With r²SCAN+D3(BJ)-ATM, we obtain for oxygen-site sulfur (next to 2 Al and 1 Ru) in AlRuO₄ in P2₁/c, monoclinic (sublattice concentration 1/24) (remark: doubtful: the cells may be in different spin or electronic states, so their differences needn't come from the stated change) a density of states within about 0.4 eV of the Fermi level of 0.238 states/eV per atom, a spin polarisation near the Fermi level of -13.15 %, a net spin moment of the cell of 11.98 μB and a largest spin moment on one atom of 1.647 μB.